First-principles data

compound  symmetry  system  method  remark  result
bixbyite In2O3  Ia-3  interstitial F, net spin 1 μB at charge 0 and 0 μB at charge -1  hybrid DFT (HSE06)  one vibration describes it poorly; from an extrapolated curve; such values missed their lab check  Huang-Rhys parameter for charge state 0, from the relaxed geometry of charge state -1 54
ordered Hf0.5Zr0.5O2  Pc, monoclinic  fluorine–hydrogen defect pair (F(O)–H(i)), on the O site with 1 Hf + 2 Zr neighbours at a mean 2.11 Å, net spin 1 μB at charge -1 and 0 μB at charge -2  DD-r²SCAN  one charge is never the lowest (negative U); one vibration describes it poorly; from an extrapolated curve; such values missed their lab check  Huang-Rhys parameter for charge state -2, from the relaxed geometry of charge state -1 75
α-quartz GeO2  P3_121, trigonal  vacancy on the germanium sublattice (V(Ge)), net spin 1 μB at charge -3 and 0 μB at charge -4  HISS  one charge is never the lowest (negative U); an unsure charge correction; one vibration describes it poorly; such values missed their lab check  Huang-Rhys parameter for charge state -3, from the relaxed geometry of charge state -4 160; effective mode energy in charge state -3, one-dimensional -3/-4 configuration coordinate 16 meV; Huang-Rhys parameter for charge state -4, from the relaxed geometry of charge state -3 49; effective mode energy in charge state -4, one-dimensional -3/-4 configuration coordinate 28 meV; spectral width of the emission at T = 0 K (h⁺ capture, initial q = -4) 0.50 eV
cuprite (Cu2O)  -  substitutional chlorine on the oxygen site (Cl(O)), net spin 1 μB at charge 0 and 0 μB at charge -1, in a metastable form at charge 0  HISS  it has rearranged away from the named sites; one charge is never the lowest (negative U); one vibration describes it poorly; such values missed their lab check  Huang-Rhys parameter for charge state 0, from the relaxed geometry of charge state -1 41; effective mode energy in charge state 0, one-dimensional 0/-1 configuration coordinate 9 meV; Huang-Rhys parameter for charge state -1, from the relaxed geometry of charge state 0 39; effective mode energy in charge state -1, one-dimensional 0/-1 configuration coordinate 7 meV; emission FWHM at 0 K for electron capture in charge state 0 0.14 eV; spectral width of the emission at T = 0 K (h⁺ capture, initial q = -1) 0.14 eV
cubic ZnTe  -  vacancy on the zinc sublattice (V(Zn)), net spin 0 μB at charge 0 and 1 μB at charge -1  HISS  the spin is unsure; one vibration describes it poorly; from an extrapolated curve; such values missed their lab check  Huang-Rhys parameter for charge state 0, from the relaxed geometry of charge state -1 52
wurtzite AlN  P63mc  Si on Al's site next to a vacancy of N, net spin 0 μB at charge -2 and 1 μB at charge -3  DD-r²SCAN  one charge is never the lowest (negative U); one vibration describes it poorly; such values missed their lab check  Huang-Rhys parameter for charge state -2, from the relaxed geometry of charge state -3 23; effective mode energy in charge state -2, one-dimensional -2/-3 configuration coordinate 42 meV; Huang-Rhys parameter for charge state -3, from the relaxed geometry of charge state -2 31; effective mode energy in charge state -3, one-dimensional -2/-3 configuration coordinate 36 meV; spectral width of the emission at T = 0 K (h⁺ capture, initial q = -3) 0.40 eV
cubic Y2O3  -  substitutional germanium on the yttrium site (Ge(Y)), on the Y site with 6 O neighbours at a mean 2.28 Å, net spin 0 μB at charge -1 and 1 μB at charge -2, in a metastable form at charge -1  hybrid DFT (HSE06)  one vibration describes it poorly; from an extrapolated curve; such values missed their lab check  Huang-Rhys parameter for charge state -2, from the relaxed geometry of charge state -1 71
ZrSiO4  I41/amd  N on O's site, net spin 0 μB at charge +1 and 1 μB at charge 0  hybrid DFT (HSE06)  one charge is never the lowest (negative U); the same atoms are lower as another defect; a lower electronic state was found; one vibration describes it poorly; such values missed their lab check  Huang-Rhys parameter for charge state +1, from the relaxed geometry of charge state 0 26; effective mode energy in charge state +1, one-dimensional +1/0 configuration coordinate 79 meV; Huang-Rhys parameter for charge state 0, from the relaxed geometry of charge state +1 120; effective mode energy in charge state 0, one-dimensional +1/0 configuration coordinate 38 meV
beta-Ga2O3  -  lithium–vacancy defect pair (Li(Ga)–V(O)), on the O site with 3 Ga neighbours at a mean 1.91 Å and the Ga site with 6 O neighbours at a mean 2.00 Å, net spin 1 μB at charge -1 and 0 μB at charge -2, in a metastable form at charge -2  HISS  one charge is never the lowest (negative U); one vibration describes it poorly; such values missed their lab check  Huang-Rhys parameter for charge state -1, from the relaxed geometry of charge state -2 73; effective mode energy in charge state -1, one-dimensional -1/-2 configuration coordinate 27 meV; Huang-Rhys parameter for charge state -2, from the relaxed geometry of charge state -1 54; effective mode energy in charge state -2, one-dimensional -1/-2 configuration coordinate 24 meV
β-Si3N4  -  substitutional carbon on the silicon site (C(Si)), net spin 1 μB at charge +1 and 0 μB at charge 0  DFT (r2SCAN)  one vibration describes it poorly; one charge would lose its carrier to a band; from an extrapolated curve; such values missed their lab check  Huang-Rhys parameter for charge state +1, from the relaxed geometry of charge state 0 23
wurtzite ZnO  P6_3mc, hexagonal  tin–hydrogen defect pair (Sn(Zn)–H(i)), net spin 0 μB at charge +3 and 1 μB at charge +2, in a metastable form at charge +3  DD-r²SCAN  one charge is never the lowest (negative U); the pair isn't bound at some charges; one vibration describes it poorly; such values missed their lab check  Huang-Rhys parameter for charge state +3, from the relaxed geometry of charge state +2 45; effective mode energy in charge state +3, one-dimensional +3/+2 configuration coordinate 48 meV; effective mode energy in charge state +2, one-dimensional +3/+2 configuration coordinate 42 meV
CaF2  Fm-3m, cubic  vacancy on the calcium sublattice (V(Ca)), net spin 1 μB at charge -1 and 0 μB at charge -2  HISS  one vibration describes it poorly; such values missed their lab check  Huang-Rhys parameter for charge state -1, from the relaxed geometry of charge state -2 42; effective mode energy in charge state -1, one-dimensional -1/-2 configuration coordinate 42 meV; Huang-Rhys parameter for charge state -2, from the relaxed geometry of charge state -1 120; effective mode energy in charge state -2, one-dimensional -1/-2 configuration coordinate 32 meV; emission FWHM at 0 K for electron capture in charge state -1 0.98 eV
zinc-blende GaAs  F-43m, cubic  carbon–vacancy defect pair (C(As)–V(Ga)), net spin 0 μB at charge 0 and 1 μB at charge -1, in a metastable form at charge -1  hybrid DFT (HSE06)  the same atoms are lower as another defect; the pair isn't bound at some charges; one vibration describes it poorly; such values missed their lab check  Huang-Rhys parameter for charge state 0, from the relaxed geometry of charge state -1 33; effective mode energy in charge state 0, one-dimensional 0/-1 configuration coordinate 11 meV; Huang-Rhys parameter for charge state -1, from the relaxed geometry of charge state 0 40; effective mode energy in charge state -1, one-dimensional 0/-1 configuration coordinate 12 meV; spectral width of the emission at T = 0 K (h⁺ capture, initial q = -1) 0.13 eV
alpha-quartz SiO2  P3221  F on O's site next to a vacancy of O, net spin 0 μB at charge +3 and 1 μB at charge +2, in a metastable form at charge +2  hybrid DFT (HSE06)  one charge is never the lowest (negative U); the pair isn't bound at some charges; an unsure charge correction; one vibration describes it poorly; from an extrapolated curve; such values missed their lab check  Huang-Rhys parameter for charge state +2, from the relaxed geometry of charge state +3 180
monoclinic ZrO2  -  substitutional carbon on the oxygen site (C(O)), on the O site with 3 Zr neighbours at a mean 2.09 Å, net spin 1 μB at charge +5 and 0 μB at charge +4, in a metastable form at charge +5  hybrid DFT (HSE06)  it has rearranged away from the named sites; one charge is never the lowest (negative U); one vibration describes it poorly; such values missed their lab check  Huang-Rhys parameter for charge state +5, from the relaxed geometry of charge state +4 24; effective mode energy in charge state +5, one-dimensional +5/+4 configuration coordinate 82 meV; Huang-Rhys parameter for charge state +4, from the relaxed geometry of charge state +5 37; effective mode energy in charge state +4, one-dimensional +5/+4 configuration coordinate 44 meV; emission FWHM at 0 K for electron capture in charge state +5 0.45 eV
monoclinic HfO2  -  silicon–silicon defect pair (Si(Hf)–Si(Hf)), net spin 0 μB at charge 0 and 1 μB at charge -1  DD-r²SCAN  one charge is never the lowest (negative U); one vibration describes it poorly; from an extrapolated curve; such values missed their lab check  Huang-Rhys parameter for charge state -1, from the relaxed geometry of charge state 0 87